{"compound": "trigonal Th3Ca3F16", "space_group": "P321", "method": "r²SCAN+rVV10", "calculated VBM–CBM gap [eV]": 1.4}
{"compound": "trigonal Ta6CN2(21-30) surface", "space_group": "P312", "method": "GGA-PBEsol", "surface energy [J m-2]": 3.5}
{"compound": "L12 Pt3Ti(221) surface", "method": "r²SCAN", "surface energy [J m-2]": 2.2}
{"compound": "orthorhombic K3Nb3O12B2(100) surface", "space_group": "Pmc21", "system": "different surface termination", "method": "r²SCAN", "remark": "may be polar", "surface energy [J m-2]": 1.5}
{"compound": "cubic TaRu2Si", "space_group": "Fm-3m", "method": "r²SCAN", "atomic volume [Å³ per atom]": 14}
{"compound": "gamma-Fe", "expt.": "ordered moment = 0.7 μB (fcc, for Fe, metastable fcc phase); Fe (fcc, Fm-3m): saturation moment per atom = 2.5 μB (film, metastable fcc, epitaxial, high-spin, lattice constant 3.65 A)", "method": "r²SCAN", "maximum local moment m_max [Bohr magnetons]": 2.93, "magnetization [T]": 2.70, "abs((N_↑ − N_↓)/(N_↑ + N_↓)) at E_F [%]": 65, "energy gain of the FM state over the most stable alternative spin configuration [meV per magnetic atom]": 296}
{"compound": "monoclinic HgSr2TeO6", "space_group": "P21/c", "method": "r²SCAN", "heat of formation [eV per atom]": -1.9}
{"compound": "monoclinic BeCs2I4(10-1) surface", "space_group": "P21/m", "method": "band alignment in G0W0 (on r²SCAN's bands)", "remark": "edges about 0.8 eV deeper on a face of like energy", "G0W0 ionization potential of the most stable surface [eV]": 6.89, "depth of the G0W0 conduction band minimum below the vacuum level at the most stable surface [eV]": 0.66}
{"compound": "orthorhombic Ir4K12O17", "space_group": "Pmm2", "method": "r²SCAN", "remark": "the magnetic order is undecided", "total magnetic moment per atom [μ_B/atom]": 0.1}
{"compound": "tetragonal MoGa2O6", "space_group": "P42/mnm", "method": "r²SCAN+rVV10", "density [g/cm3]": 5.97, "E_hull (compound itself excluded from the hull) [meV per atom]": 53, "energy of cohesion [eV per atom]": 5.31}
{"compound": "tetragonal Be2BPN4", "space_group": "I-42m", "method": "TASK", "calculated VBM–CBM gap [eV]": 4.5}
{"compound": "tetragonal LiKGeAs2", "space_group": "I-4m2", "method": "r²SCAN", "bulk modulus B_0 [GPa]": 33}
{"compound": "orthorhombic AsP", "space_group": "Pnma", "method": "vdW-DF3-opt2", "heat of formation [eV per atom]": 0.1}
{"compound": "trigonal InMg2Sb2", "space_group": "P-3m1", "method": "r²SCAN", "total magnetic moment per atom [μ_B/atom]": 0.0}
{"compound": "rhombohedral PtRu", "space_group": "R-3m", "method": "r²SCAN", "bulk modulus B_0 [GPa]": 294}
{"compound": "tetragonal BeGeN2(110) surface", "space_group": "I-42d", "method": "r²SCAN", "surface energy [J m-2]": 2.3}